Formula & Symmetry & Theory & Bulk modulus [GPa] & observed \\
\hline
InScNAs & P3m1 & PET-OMAD-S (machine-learned potential) & 83 & - \\
Mg2ZnN2 & #139 & PBEsol & 118 & - \\
Pt3PdGe2Si2 & #6 & MACE-MPA-0 (machine-learned potential) & 158 & - \\
In3GaSb2As2 & #115 & r²SCAN & 52 & - \\
rock salt lead monoselenide & #225 & PET-OMAD-S (machine-learned potential) & 48 & bulk modulus = 48.5 GPa \\
LiAsSe2 & #166 & PBEsol & 48 & - \\
Cs2HgTe & #225 & PBEsol & 14 & - \\
Ga3Al2Sb3As2 & #160 & MACE-MPA-0 (machine-learned potential) & 54 & - \\
SrCaNb2O6 & #123 & MACE-MPA-0 (machine-learned potential) & 181 & - \\
TiRhAl2 & #166 & PET-OMat-S (machine-learned potential) & 117 & - \\
HfNiGe & P4/nmm & MACE-MPA-0 (machine-learned potential) & 148 & - \\
Cu4CoPtNi2 & #123 & MACE-MPA-0 (machine-learned potential) & 164 & - \\